DFT results

tetragonal NaBH₄ (001) surface (space group P4₂/nmc) | r2SCAN | surface energy 0.2 J/m2
orthorhombic InGaGe₂Te (112) surface (space group Imma) | r²SCAN+rVV10 | surface energy 0.7 J/m2
monoclinic RbCdInBi₂ intermetallic (space group P2/m), (11-1)-oriented surface | r²SCAN+rVV10 | surface energy 0.3 J/m2
orthorhombic LaZn₂ intermetallic (space group Imma), (011)-oriented surface | r2SCAN | surface energy 0.8 J/m2